Computed values

1. As1 Cs1 Hg1 in Cmcm: DFT (PBE) density ρ 5.39 g/cm3, energy above the lowest-energy combination of other phases 20 meV/atom, cohesive energy per atom 1.64 eV per atom
2. N6 Na4 O1 in Cmce: DFT (r2SCAN) theoretical energy band gap 3.0 eV
3. VIr7 in P4/mmm: DFT (PBE) theoretical energy band gap 0.0 eV
4. B10 Mg3 Re2 in Cmmm: DFT (PBE) net spin moment 0.0 Bohr magnetons per atom